Computed values

When La-site Ca in NbLa₆O₁₂ (R3̄, rhombohedral) (1 in 12) is calculated with HSE06 hybrid DFT (remark: doubtful: it includes the strain energy of another functional's geometry), the energy of substitution is 4.69 eV.
When Ag-site Au (site 4 of 5) in Al₇Ag₅ (Pm, monoclinic) (1 in 10) is calculated with HSE06 hybrid DFT (remark: doubtful: it includes the strain energy of another functional's geometry), the energy of substitution is -0.64 eV.
We ran r2SCAN meta-GGA on Al-site Hg in double perovskite TaAlSr₂O₆ (Fm3̄m, cubic) (1 in 4) (remark: doubtful: two programs disagree under PBEsol) and found that its energy of substitution is 11.15 eV.
We ran r2SCAN meta-GGA on K substituting for Bi (site 2 of 2) in rhombohedral BaBiO3 (R-3) (1 in 8) and found that its energy of substitution is 0.83 eV.
When S-site As (site 1 of 5) in Zn₅CdS₅Se (Cm, monoclinic) (1 in 15) is calculated with r2SCAN meta-GGA, the energy of substitution is 2.62 eV.
When P-site N (next to 4 Ga) in Ga₃InP₄ (Amm2, orthorhombic) (1 in 16) is calculated with r²SCAN+SOC (remark: doubtful: it includes the strain energy of another functional's geometry), the energy of substitution is 1.80 eV.
We ran DFT (PBEsol) on N substituting for O (site 2 of 3) in Sr2Cu3O5 (Cmmm) (1 in 20) and found that its energy of substitution is 3.54 eV.
We ran DFT (PBEsol) on Pb-site Bi in Pb₃La₅S (P6₃/mcm, hexagonal) (1 in 12) and found that its energy of substitution is -0.78 eV.
We ran optPBE-vdW on Ga substituting for Pt in PtPdCuSn (I-4m2) (1 in 8) (remark: doubtful: it includes the strain energy of another functional's geometry) and found that its energy of substitution is 1.20 eV.
When Br substituting for Se (site 1 of 2) in Li2BaSiSSe3 (Cm) (1 in 12) is calculated with HSE06 hybrid DFT, the energy of substitution is 1.19 eV.
We ran HSE06 hybrid DFT on Ti-site Mg (site 3 of 3) in Ir₃Ti₅ (P4/mmm, tetragonal) (1 in 20) and found that its energy of substitution is 1.58 eV.
We ran MACE-MPA-0 (machine-learned potential) on Ca-site Sb in Sn₂CaSrO₆ (Pmn2₁, orthorhombic) (1 in 4) and found that its energy of substitution is 4.93 eV.